Computed values

Task: estimate the transition-state theory on HSE06-D3(BJ)//r2SCAN+rVV10 result for the reaction O-H* + Ni(dmamp)2 → O-Ni(dmamp)* + Hdmamp (first ligand exchange; dmamp = 1-dimethylamino-2-methyl-2-propoxo) on alpha-cristobalite SiO2 (101) surface, single silanol coverage 4.9 /nm² (cell cross-section 1.63 nm² parallel to the surface) (remark: r2SCAN+rVV10 missed its lab check on barriers; a higher saddle may lie on the way; a lower path may exist; a spin crossing wasn't calculated; the products lie above the transition state).
Answer: log10[k(100 °C)/s⁻¹], starting from the adsorbed state 10.9, log10[k(200 °C)/s⁻¹], starting from the adsorbed state 11.4, log10[k(300 °C)/s⁻¹], starting from the adsorbed state 11.6 and log10[k(400 °C)/s⁻¹], starting from the adsorbed state 11.8